DFT results

HSE06 ΔSCF on r²SCAN geometries run on amorphous In-Ga-Zn oxide (In:Ga:Zn = 1:3:6), Zn atom (neighbours O at 2.00, 2.04 and 2.10 Å; H at 1.64 Å; nearest metal Zn at 2.62 Å; 1.64 Å from the defect) at interstitial H (charge -1; as H on metal; nearest metals Zn at 1.6 Å, Zn at 1.7 Å, Zn at 2.9 Å, Zn at 3.1 Å and Zn at 3.2 Å) (remark: not checked against measurements; a learned potential made the glass; usually not the lowest form at this charge; includes a lasting rearrangement of the glass; without the cell's charged background, about 0.2 eV higher per unit of positive charge) finished: Zn 2p core-level shift (CLS) from the mean Zn binding energy in the pristine film = 0.76 eV
PBEsol ΔSCF on r²SCAN+rVV10 geometries run on bare (100) face of TiN, N atom (in C6H14N; bonded to 2 C, and to Ti of the surface) of the adsorbed product of the step SiH3(NiPr2) → SiH3* + NiPr2*, coverage 0.86 per nm² (remark: its lab check passed, but had no case like this; the product may have lower forms) finished: N 1s binding energy (referenced to the Fermi level, calibrated to one measured line) = 397.73 eV, N 1s core-level shift with respect to the substrate line = 0.30 eV
RPBE+D4 run on diffusion of the pair of substitutional S and a vacancy on Si sites in bulk tetragonal MoSi2 (remark: the same calculation in r2SCAN missed its lab check) finished: migration energy = 1.23 eV
LAK on r²SCAN geometries run on amorphous indium gallium zinc oxide with an atomic ratio of In:Ga:Zn = 4:1:1, O atom (bonded to 2 In, 1 Ga and 1 Zn at 1.86 to 2.39 Å), defect-free, quenched sample 7 (remark: such values missed their lab check; a learned potential made the glass) finished: C_Q(¹⁷O) = 3.34 MHz
DFT (r2SCAN) run on alpha-quartz SiO2 (P3221), C on O's site next to interstitial K, net spin 2 μB at charge +1 and 1 μB at charge 0, in a metastable form at charge 0 (remark: such energies were too low in their lab check) finished: vertical emission energy for radiative electron capture at charge state +1 = 2.17 eV, Franck-Condon photoionization energy for electron release from charge 0 = 4.58 eV, Eem^vert (h⁺ capture, initial q = 0) = 2.03 eV, vertical absorption energy for exciting a valence band electron to the defect at charge +1 = 4.44 eV
PBE0-D3(BJ) on r²SCAN+rVV10 geometries run on amorphous Si46N32C26H28 (SiCN:H, [H] = 21 at.%), reaction Si-C + HCl → Si-Cl + H-C of one molecule with one Si-C bond, mean over 2 typical bonds (remark: the same calculation in r2SCAN+rVV10 missed its lab check on reaction energies; the glass is a bond-switching model; this glass's gap and easiest reactions may be those of defects; many such bonds gave no path) finished: ΔE_rxn (vs. free molecule + empty glass, negative = favourable) = -0.72 eV
rev-vdW-DF2 run on reaction Si3H8* → SiH3SiH2* + SiH3* on Si-terminated tetragonal WSi2(112) precovered with 9.6 CO per nm², 1.24 nm² cell (remark: this method missed its lab check on clean surfaces' barriers; the surface itself rearranges; the layer rearranges into a lower form than its reference; an adsorbed state may be short-lived; the layer has a lower arrangement that the search missed; counts from the reactant's rearranged layer; the search may have missed a lower arrangement of the layer; may include a further rebuilding of the surface; the layer is metastable; a lower path may have been missed; no saddle, and the path may rise further) finished: highest energy on the proposed pathway, referenced to products adsorbed on separate slabs = 3.31 eV
r²SCAN molecular dynamics run on BN (F-43m), recoiling B atom, bonded to 4 N, 184-atom cell at 0 K, kicked along [1 1 0.17], 28° from pointing at a bonded neighbour, on a line that passes 0.3 Å from the B atom 2.5 Å ahead finished: greatest distance of the primary recoil atom from its original site for an initial kinetic energy of 11.9 eV = 0.94 Å, greatest distance of the primary recoil atom from its original site for an initial kinetic energy of 17.2 eV = 1.28 Å, greatest distance of the primary recoil atom from its original site for an initial kinetic energy of 20.6 eV = 1.51 Å, greatest distance of the primary recoil atom from its original site for an initial kinetic energy of 24.8 eV = 1.82 Å, greatest distance of the primary recoil atom from its original site for an initial kinetic energy of 29.7 eV = 2.29 Å, greatest distance of the primary recoil atom from its original site for an initial kinetic energy of 35.7 eV = 3.15 Å
HSE06 on r²SCAN geometries run on a-In-Zn-O (cation ratio In:Zn = 5:1), O atom (bonded to 3 In; to 4 In without the defect; 2.95 Å from the defect) at an O vacancy holding one H (charge +1; as H on metal; the missing O was bonded to 1 In and 2 Zn; nearest metals Zn at 1.8 Å, Zn at 1.9 Å, In at 2.0 Å, In at 3.2 Å and In at 3.7 Å) (remark: such values missed their lab check; a learned potential made the glass; the sign means little, as η is near 1) finished: C_Q(¹⁷O) = 3.72 MHz
r²SCAN+rVV10//rev-vdW-DF2 run on reaction Co(CH2CHCH2)(CO)3(g) + 3/8 (CH3)3CNH2(g) → Co(s) + 3/8 CH3C(CH2)NH2(g) + 13/8 CH2CCH2(g) + 3/2 CO2(g) (remark: this method missed its lab check, putting depositions too far uphill) finished: reaction energy (electronic) = 1.78 eV, reaction free energy at 200 °C with each gas at 1 bar = 0.23 eV, reaction free energy at 300 °C with each gas at 1 bar = -0.06 eV, reaction free energy at 400 °C with each gas at 1 bar = -0.35 eV
harmonic transition-state theory on r²SCAN+rVV10//rev-vdW-DF2 run on reaction MoH(cyclo[CCHCHCHCH])(CO)3* → MoH(CO)3* + cyclo[CCHCHCHCH]* on Mo(110) (remark: the same calculation in rev-vdW-DF2 missed its lab check on barriers; an adsorbate's ring lies on the surface, and has nearly left its metal; the barrier may be far too high, as the path may not begin at the reactant's lowest pose) finished: log10 of the rate constant of the forward reaction in s⁻¹ at 200 °C = 5.0, log10 of the rate constant of the forward reaction in s⁻¹ at 300 °C = 6.4, log10 of the rate constant of the forward reaction in s⁻¹ at 400 °C = 7.4
PBEsol ΔSCF on r²SCAN geometries run on GaN (gallium(III) nitride), In_{Ga}-Be_{i} pair, charge +2, atom: In with 4 N at 2.09 to 2.21 Å, part of the defect (remark: such values missed their lab check, which had only other elements) finished: In 3d XPS chemical shift vs. In on the Ga site (q = 0) = 0.99 eV
r²SCAN ΔSCF on r²SCAN+rVV10 geometries run on clean (100) surface of silicon with p(2×2) ordering of buckled dimers, N atom (bonded to 2 C and Ta, and to Si of the surface; one of 2 alike) of intact adsorbed Ta(NtBu)(NEt2)3, coverage 0.42 per nm² (remark: its lab check passed, but had no case like this; at best metastable, as a reacted form is lower) finished: binding energy Eb of the nitrogen 1s level with respect to the vacuum level of the surface without adsorbates (calibrated to one measured line) = 404.09 eV
transition-state theory on PBEsol with r²SCAN+rVV10's prefactor run on a single Co adatom on bare β-Si3N4(0001) (remark: the same calculation in r2SCAN+rVV10 missed its lab check on barriers; the adatom is metastable, as it's lower once it enters or rearranges the surface; the surface is metastable, as it has a lower form) finished: per-path rate constant for hopping in the lowest-barrier direction at 25 °C = 5.7e-17 s⁻¹, per-path rate constant for hopping in the lowest-barrier direction at 100 °C = 3.6e-11 s⁻¹, per-path rate constant for hopping in the lowest-barrier direction at 250 °C = 0.00015 s⁻¹, per-path rate constant for hopping in the lowest-barrier direction at 400 °C = 0.70 s⁻¹
hybrid DFT (HSE06) run on W substituting for Si near the interface between Si4O5N2 and Si(001), 1.4 Å into the amorphous Si4O5N2 from interface 2, at a site bonded to 1 N + 3 O, Fermi level at the VBM of Si, against bcc W and Si (remark: one site in one model; includes a wider rearrangement of the stack; a hybrid's energy for a metal is a doubtful reference; not checked against measurements) finished: ΔHf (q = +2) = 5.33 eV
PBE0-D3(BJ)/SMD//B3LYP-D4 run on aqueous Si–N bond cleavage in Si(NHSiH3)(OH)2-NHSiH3 (Si3N4 cluster model) by H2O with the assistance of NH3, 3 further explicit waters, etchant at 1 mol/L, associative path (remark: this method missed its lab check; in ωB97M-V/SMD it lies below a neighboring minimum, so is no barrier from that side) finished: ΔG(TS3, Si–N cleavage) vs. separated reactants at 25 °C = 37.8 kJ mol⁻¹
LAK with a full core hole on r²SCAN geometries run on a-In-Zn-O (cation ratio In:Zn = 2:1), O atom (neighbours In at 2.07 Å (which has 5 O), In at 2.13 Å (6 O), In at 2.17 Å (5 O), In at 2.25 Å (5 O)), defect-free, quenched sample 6, 1 eV broadening, energy scale calibrated to ZnO's measured peak (remark: such values missed their lab check; a learned potential made the glass) finished: O K-edge absorption threshold (taken at a cross-section of 0.25 Mb) = 531.61 eV, O K-edge XAS intensity-weighted average energy (IWAE, 528–548 eV) = 538.62 eV, O K-edge NEXAFS peak position (1st of 3) = 533.1 eV, O K-edge absorption peak energy (2nd of 3 peaks) = 537.3 eV, photon energy at the 3rd of 3 O K-edge absorption maxima = 544.2 eV
DD-PBE0 on HSE06 geometries run on polar orthorhombic hafnium dioxide (#29), Mg_{Hf}-H_{i} pair, charge 0, spin 1/2, about C1 symmetry, nucleus: Mg with 7 O at 2.05 to 2.41 Å and 1 H at 2.16 Å, part of the defect, 2.1 Å from the atom with the most spin (remark: this charge is never the stable one; the electron may be partly the host's own) finished: magnesium-25 quadrupole coupling constant eQV_zz/h = 7.18 MHz, local spin population from Voronoi analysis = -0.005 electrons
hybrid DFT (HSE06) run on wurtzite AlN (P63mc), Mn on Al's site, charge 0, spin 2, about C3v symmetry, nucleus: Mn with 4 N at 1.91 to 1.99 Å, part of the defect and with the most spin (remark: transition-metal guests' couplings missed their lab check; the orbital term is left out, and may be large) finished: isotropic part of the manganese-55 hyperfine interaction = -101 MHz, uniaxial hyperfine parameter b of manganese-55 (defined by A∥ = a + 2b) = -31.9 MHz
hybrid DFT (HSE06) run on Ga7AlAs8 (#216), H_{As} center, an ordered alloy, on the 16e site with 4 Ga neighbours at a mean 2.46 Å (remark: spin-orbit coupling matters here, and is left out) finished: (0/2+) charge transition level above the VBM = 0.63 eV, (0/2+) charge transition level below the CBM = 0.85 eV, (2-/0) charge transition level above the VBM = 1.13 eV, (2-/0) charge transition level below the CBM = 0.36 eV
DFT (r2SCAN) run on In-substituted cubic ZnS (F-43m) ([In] = 4.0×10²⁰ cm⁻³, 1.56% of Zn sites), periodic array of neutral dopants, at the undoped r2SCAN lattice, no spin-orbit coupling (remark: not checked against measurements; its carriers are neither clearly free nor bound) finished: calculated average energy above Ev of the dopant-induced gap band in the majority-spin channel = 2.58 eV, calculated low-energy edge of the spin-majority impurity band (IB) in the forbidden gap, measured from the VB top = 2.36 eV, calculated top of the spin-up (majority) in-gap impurity band, referenced to the valence band top = 2.63 eV, occupied fraction of the impurity-derived majority-spin gap states = 96 %, degree of localisation on In of the majority-spin impurity band in the gap = 43 %, projection of the spin-up (majority) in-gap impurity band onto the atoms adjacent to In = 42 %
r²SCAN with semicore states run on amorphous In-Ga oxide (In:Ga = 1:2), O atom (bonded to 2 In and 1 Ga at 1.80 to 2.20 Å), defect-free, quenched sample 4 (remark: such values missed their lab check; a learned potential made the glass) finished: C_Q(¹⁷O) = 3.28 MHz
DD-RSH-CAM run on rhombohedral barium titanium oxide (#160), Bi_{Ti} center (remark: this method missed its lab check) finished: highest stable defect charge state = 1 e, lowest stable defect charge state = -1 e
DFT (r2SCAN) run on amorphous In-Ga oxide (In:Ga = 3:1), In atom (bonded to 5 O and 1 H; to 6 O without the defect; 2.36 Å from the defect) (the lower in shift of 2 such) at an O vacancy holding two H (charge +2; as one H on metal and a hydroxyl; the missing O was bonded to 2 In and 2 Ga; nearest metals Ga at 1.8 Å, In at 2.4 Å, Ga at 2.4 Å, In at 2.4 Å and Ga at 3.4 Å) (remark: not checked against measurements; a learned potential made the glass; without the cell's charged background, about 0.2 eV higher per unit of positive charge; with the core hole its sign may differ) finished: initial-state In 1s core-level binding energy shift relative to the In average in the defect-free film = 0.10 eV, initial-state ΔBE(In 1s) vs. the same atom without the defect = 0.33 eV